IrFr3F6 (Fm-3m), (110) surface, slab thickness = 6.8 Å; r²SCAN+D3(BJ) (remark: doubtful: the cells may differ in a second way, such as a distortion that only some of them made, so their differences needn't come from the stated change); EA: 1.23 eV
Rb2TeCl6 (I4/m), (101) surface, slab thickness = 11.8 Å; mBEEF; EA: 3.57 eV
BiScSb2Se6, neutral selenium monovacancy (V_Se) (site 6 of 6) in a sheet, 20-atom supercell; PBEsol (remark: doubtful); EA: 4.40 eV
CuInS2 (R3m), (11-20) surface, 3.9 Å film; N12-SX; EA: 3.42 eV [measured: CuInS2 (chalcopyrite, I-42d): electron affinity = 4.04 eV]
HPN2 (P212121), (100) surface, slab thickness = 9.3 Å; LDA; EA: 3.85 eV
beta-PbO2 (P42/mnm), (100) surface, slab thickness = 10.0 Å; r2SCAN; EA: 7.33 eV
GaNaSi (P63/mmc), (11-20) surface, slab thickness = 4.1 Å; r2SCAN; EA: 2.50 eV
La2RbCsO4 (P-6m2), (11-20) surface, slab thickness = 3.7 Å; PBEsol; EA: 0.98 eV
BiMgBaH (P4/nmm), (100) surface, slab thickness = 9.4 Å; PBEsol; EA: 2.38 eV
scheelite-type LuVO4 (I41/a), (101) surface, 4.5 Å film; HISS; EA: 2.82 eV
Li2CN2 (I4/mmm), (100) surface, 5.5 Å film; r2SCAN; EA: 1.14 eV
Hg4MgSe5 (I-4m2), (100) surface, slab thickness = 4.3 Å; AM05; EA: 3.72 eV